Simulation summary

With TASK, we obtain for HgSnS (space group P3m1) a harmonic mean of the directional hole effective masses of 0.623 m_e.

With BEEF-vdW, we obtain for IrCo₆Pt (space group P6̄m2) a near-Fermi-level density of states (DOS, window half-width ≈ 0.2 eV) of 0.924 states/eV per atom, a spin polarization around the Fermi energy of -32.32 %, a max. atomic spin moment ms of 1.691 μ_B, a magnetocrystalline anisotropy energy (MAE, easy axis positive) of 0.444 meV per atom, a MAE per unit volume (positive for easy-axis anisotropy) of 6.195 MJ/m³ and an orbital moment m_orb of the most strongly magnetic element of 0.080 μ_B.